First-principles data

With HSE06 with spin–orbit coupling, we obtain for electrons in the conduction band of monoclinic In2GeSe4 (C2/m, No. 12) a Seebeck coefficient S at T = 300 K and doping concentration 1e+18 cm⁻³ of -437 μV K⁻¹, a Seebeck coefficient S at T = 300 K and doping concentration 1e+19 cm⁻³ of -250 μV K⁻¹, a Seebeck coefficient S at T = 300 K and doping concentration 1e+20 cm⁻³ of -106 μV K⁻¹ and a Seebeck coefficient S at T = 300 K and doping concentration 1e+21 cm⁻³ of -28 μV K⁻¹.
With r2SCAN+rVV10, we obtain for hexagonal C6H6N9Na3O3 (P-62c, No. 190) an average phonon frequency of the Na atoms of 187 1/cm, an average phonon frequency of the C atoms of 916 1/cm, an average phonon frequency of the O atoms of 357 1/cm, an average phonon frequency of the N atoms of 655 1/cm and an average phonon frequency of the H atoms of 1655 1/cm.